First-principles data

Crystal	Symmetry	System	Method	Remark	Maximum local spin moment [μB]
melilite-type Ba₂CuGe₂O₇	-	-	r2SCAN+rVV10	-	0.695
Rb₂VSe₅	C2	(001) surface plane, 9.8 Å thick film	DFT (PBEsol)	not the ground state	0.000